Formula	Space group	Case	Method	Remark	Result
In4GaAlN3As3	Cm, #8	at 15 GPa	HSE06 hybrid DFT	doubtful: the cell's symmetry or starting geometry may have kept it from a lower structure	density of states within about 0.4 eV of the Fermi level 0.094 states/eV per atom
Ga3Al2P2Sb3	I-4m2, #119	+4.5% shear strain between [110] and [001]	B1WC	-	calculated smallest direct gap 0.889 eV
AgF2H	R-3m, #166	+1% biaxial strain in the (0001) plane	DFT (PBEsol)	-	lowest optical phonon at the zone centre (negative if imaginary) 107.6 cm⁻¹; mean electronic relative permittivity 2.465; long-wavelength refractive index (mean over directions) 1.570
Ga2AlF6	C2/m, #12	-	DFT (PBEsol)	-	volume 12.6 Å³ per atom
Fe3CoPdIr	P3m1, #156	-	PET-OMat-S (machine-learned potential)	-	energy of formation 0.07 eV per atom
TiSn3SSe7	P3m1	-	mBEEF	doubtful: it includes the strain energy of another functional's geometry	energy of formation -0.52 eV per atom
MnGaSbS	R3m, #160	-	HSE06 hybrid DFT	not the ground state	largest spin moment on one atom 4.538 μB
C4H12F4O2Se2Sn2	P-1, #2	-	rVV10	-	mean electron mass 1.20 electron masses
ScMn3Au12	P4/mmm, #123	-	MACE-MPA-0 (machine-learned potential)	not the ground state	energy of formation -0.15 eV per atom
MgPb2Zn3Te6	P3m1	-	PBEsol+D3(BJ)	-	mean electron mass 0.45 electron masses
Co3Si	P63/mmc, #194	-3% uniaxial strain along [1-100]	GFN1-xTB (tight binding)	-	volume 10.4 Å³ per atom
FeNi5	C2/m, #12	-	MACE-MPA-0 (machine-learned potential)	-	energy of formation -0.03 eV per atom
HfRuI6	P-31m, #162	-	TASK	-	calculated smallest direct gap 1.637 eV
Sr4BaO5	I4/m	-	AM05	-	calculated smallest direct gap 2.527 eV
Li2TaBiO6	R3, #146	+1.5% shear strain between [0001] and [11-20]	HSE06 hybrid DFT	-	onset of strong absorption (10 per μm) 3.568 eV; reflectance at 589 nm 15.67 %; refractive index at 589 nm 2.310; extinction coefficient at 589 nm 0.000; refractive index at 193 nm 2.691; extinction coefficient at 193 nm 0.529
Ta7Mo	C2/m	-	MGGAC	-	density of states within about 0.2 eV of the Fermi level 1.047 states/eV per atom